HSE run on CdGaSbTe (No. 160), (0001) biaxial strain, ε = +2.25% finished: calculated bandgap energy = 0.32 eV
r²SCAN run on AuCu (No. 187) finished: product of resistivity and electron mean free path in the ab plane = 8.160 10⁻¹⁶ Ω m², out-of-plane (c-axis) ρλ product = 8.297 10⁻¹⁶ Ω m²
GGA-PBEsol run on TlHfS2Cl (No. 11), uniaxial strain ∥ [010]: -3% finished: calculated smallest direct gap = 1.098 eV
GGA-PBEsol run on In6WO12 (R-3), +3% biaxial strain in the (0001) plane finished: lowest optical phonon frequency at Γ (imaginary shown as negative) = 66.17 cm-1, direction-averaged optical dielectric constant = 5.556, long-wavelength index of refraction (isotropic average) = 2.357, linear birefringence (e-ray index minus o-ray index) = -0.061
DD-r2SCANH run on Li2InGaSe4 (No. 82), uniaxial strain ∥ [001]: +2% finished: calculated smallest direct gap = 3.423 eV
r²SCAN run on Sn5Si2C (No. 156), P = 4 GPa finished: calculated bandgap energy = 0.00 eV
DFT-LDA run on KBiW2O8 (No. 82) (remark: doubtful: it includes the strain energy of another functional's geometry) finished: formation enthalpy = -2.27 eV atom⁻¹
M06-HF run on RbRhTe2 (No. 166) finished: calculated bandgap energy = 5.36 eV
PET-OMAD-S (machine-learned potential) run on PbMg2H6 (No. 123) (remark: without LO-TO splitting) finished: ω_max(Γ) = 1715 cm-1
PET-MAD-S 1.6 (machine-learned potential) run on CaV2O6 (C2/m) finished: mean atomic volume = 15.4 Å³ per atom
SCAN+rVV10 run on Ba2Bi2O5 (No. 123) finished: formation enthalpy = -2.03 eV atom⁻¹
HSE run on IrPtGe (F-43m) finished: calculated bandgap energy = 0.00 eV